Calculated properties

Task: estimate the r²SCAN result for AuMgY₂ (space group Fm-3m, #225) (+1% biaxial strain in the (111) plane).
Answer: density of states within about 0.2 eV of the Fermi level 0.700 states/eV per atom, mean Fermi velocity 4.156 10⁵ m/s, energy relative to the unstrained cell 1.963 meV/atom and mean in-plane stress, positive in tension 1.276 GPa

Q: What does r2SCAN+D3(BJ) give for Cl₃Ge (space group R-3, #148) (at 3 GPa)?
A: The onset of strong absorption (10 per μm) is 4.093 eV, the reflectance at 589 nm is 10.98 %, the refractive index at 589 nm is 1.991, the extinction coefficient at 589 nm is 0.000, the refractive index at 193 nm is 1.975 and the extinction coefficient at 193 nm is 0.905.

Task: estimate the r²SCAN result for Cu2CoS3 (space group Pmmn).
Answer: energy of formation -0.25 eV/atom

Task: estimate the LDA result for F₆MoRb₂ (space group P-3m1, #164).
Answer: energy of formation -2.89 eV/atom

Task: estimate the r2SCAN+D3(BJ) result for C5H7N11O6 (space group P-1) (at 1 GPa).
Answer: calculated band gap 1.92 eV

Task: estimate the EAM (force field) result for WCo5PtAl (space group Amm2).
Answer: lowest optical phonon at the zone centre (negative if imaginary) 73.61 cm⁻¹

Task: estimate the mBJ result for AgZn2GaS4 (space group Fmm2).
Answer: calculated band gap 2.82 eV

Q: What does GGA-PBEsol give for HfInN₄Zr₄ (space group Cm, #8)?
A: The volume is 14.3 Å³/atom.

Q: What does HISS give for 3R-CuInO₂ (+3% shear strain between [1-100] and [11-20])?
A: The calculated smallest direct gap is 3.674 eV, the energy relative to the unstrained cell is 2.380 meV/atom and the shear stress is 1.885 GPa.

Q: What does r²SCAN give for MoTi₂Zn₂Zr (space group Cmmm, #65) (+3% uniaxial strain along [001])?
A: The lattice constant a is 4.449 Å, the lattice constant b is 13.21 Å, the lattice constant c is 3.396 Å, the density is 6.882 g/cm³, the mean distance to the nearest neighbour is 2.749 Å and the shortest distance from Zr to its first shell of neighbours is 2.799 Å.

Q: What does r2SCAN+D3(BJ) give for HfTa2Pt2S10 (space group C2/m)?
A: The calculated band gap is 0.00 eV.

Q: What does r²SCAN give for BiLuO₂ (space group R-3m, #166)?
A: The lattice constant a is 3.434 Å, the lattice constant c is 20.71 Å, the density is 9.794 g/cm³ and the mean distance to the nearest neighbour is 2.285 Å.

Q: What does rev-vdW-DF2 give for Se₄Te₂V₂Zr (space group P3m1, #156) (no spin)?
A: The volume is 22.7 Å³/atom.

Q: What does PBEsol+DMFT give for HfNbO₆Pb₂ (space group I4/mmm, #139)?
A: The largest lasting moment of a d shell in the paramagnet is 0.366 μB, the largest instantaneous moment of a d shell is 1.458 μB and the mass enhancement of the quasiparticles is 1.297.

Q: What does WC give for Na2LaSbSe4 (space group P2/m) (remark: doubtful: it includes the strain energy of another functional's geometry)?
A: The energy of formation is -1.23 eV/atom.

Q: What does GGA-PBEsol give for Ag₂MgS₄Sn (space group P-42m, #111)?
A: The calculated band gap is 0.42 eV.

Task: estimate the GGA-PBEsol result for PtGe (space group P63/mmc).
Answer: density of states within about 0.2 eV of the Fermi level 0.437 states/eV per atom, mean Fermi velocity 7.808 10⁵ m/s, shear modulus (Hill average) 48.06 GPa, Young's modulus (Hill average) 131.8 GPa, elastic constant C11 206.3 GPa and elastic constant C12 154.2 GPa

Task: estimate the GGA-PBEsol result for CoMn₄Ni₃ (space group Fmm2, #42).
Answer: density of states within about 0.4 eV of the Fermi level 1.044 states/eV per atom and largest spin moment on one atom 2.345 μB

Q: What does AM05 give for CaGaPb (space group P63/mmc)?
A: The density of states within about 0.4 eV of the Fermi level is 0.166 states/eV per atom.

Q: What does r²SCAN give for ZrNb3Si2 (space group Fmm2) (+1% biaxial strain in the (010) plane)?
A: The longest distance from Nb to its first shell of neighbours is 3.385 Å and the strain normal to the (010) plane is -0.670 %.

Task: estimate the AM05 result for Pt2NiZn (space group I4/mmm) (no spin).
Answer: density of states within about 0.4 eV of the Fermi level 1.217 states/eV per atom

Task: estimate the HLE17 result for cyclohexasulfur (S) (at 1.5 GPa).
Answer: hole mass (harmonic mean over directions) 2.937 m_e

Q: What does HISS give for As₂PSc₄Se (space group P4/mmm, #123)?
A: The volume is 19.8 Å³/atom.

Task: estimate the r²SCAN result for Sc2SbSe (space group Pmmn).
Answer: bulk modulus 75 GPa

Q: What does r²SCAN give for TiW2Ge2 (space group P4/mbm)?
A: The energy of formation is 0.05 eV/atom.

Task: estimate the HSE06 result for ThRhP (space group F-43m).
Answer: volume 21.5 Å³/atom

Task: estimate the GGA-PBEsol result for C2N2O (space group Cmce) (remark: doubtful: it includes the strain energy of another functional's geometry).
Answer: energy of formation 0.52 eV/atom

Task: estimate the r²SCAN result for B₄Ni₂Ta (space group Immm, #71) (at 1.5 GPa).
Answer: density of states within about 0.2 eV of the Fermi level 0.366 states/eV per atom

Q: What does HSE06+BSE give for La₃Lu₂O₉Y (space group P3m1, #156) (+1.5% uniaxial strain along [0001])?
A: The refractive index at 589 nm with excitons is 2.147.

Q: What does HSE06@PBE give for Cs2SnF6 (space group Fm-3m)?
A: The calculated smallest direct gap is 8.062 eV.

Q: What does r2SCAN+D3(BJ) give for C₁₁H₁₂FIN₄O₃ (space group P1, #1) (at 0.5 GPa) (remark: without LO-TO splitting)?
A: The top optical phonon is 3723 cm-1.

Task: estimate the HSE12s result for C₁₇H₁₀N₅O₈Se₄ (space group P-1, #2) (remark: doubtful).
Answer: mean electron mass 6.14 m_e